DFT results

rev-vdW-DF2 run on Ru(cyclo[C(CHCH3)CHCHCHCH])(dmpd) adsorbed on Ru(0001), dmpd: 2,4-dimethylpentadienyl finished: Ru-H bond length within the adsorbate = 1.93 Å